First-principles data

At the r2SCAN+rVV10 level, Cs6 H2 Pd1 in P-3m1 shows a transport spin polarization (negative if minority spins dominate) of 4 %, a v_F (rms) of 4.01 10⁵ m/s, a minimum plasma frequency over all directions of 0.83 eV, a ρλ product of 53.9 10⁻¹⁶ Ω m², a ρλ along the best axis of 38.4 10⁻¹⁶ Ω m² and a worst-axis ρλ product of 277.4 10⁻¹⁶ Ω m². According to r2SCAN+rVV10, Bi1 Ru2 Y5 in I4/mcm has a transport spin polarization (negative if minority spins dominate) of 0.00 %, a v_F (rms) of 2.60 10⁵ m/s, a minimum plasma frequency over all directions of 2.32 eV, a ρλ product of 23.1 10⁻¹⁶ Ω m², a ρλ along the best axis of 17.6 10⁻¹⁶ Ω m² and a worst-axis ρλ product of 27.3 10⁻¹⁶ Ω m². According to r2SCAN+rVV10, Ag1 Te1 in Fm-3m has a transport spin polarization (negative if minority spins dominate) of 0.00 %, a v_F (rms) of 9.81 10⁵ m/s, a minimum plasma frequency over all directions of 7.26 eV, a ρλ product of 9.3 10⁻¹⁶ Ω m², a ρλ along the best axis of 9.3 10⁻¹⁶ Ω m² and a worst-axis ρλ product of 9.3 10⁻¹⁶ Ω m². According to r²SCAN, C2 Hf1 Ta1 in R-3m has a transport spin polarization (negative if minority spins dominate) of 0.00 %, a minimum plasma frequency over all directions of 6.30 eV, a maximum directional plasma frequency ω_p,max of 6.67 eV, a ρλ product of 10.2 10⁻¹⁶ Ω m², a ρλ along the best axis of 9.5 10⁻¹⁶ Ω m² and a worst-axis ρλ product of 10.6 10⁻¹⁶ Ω m².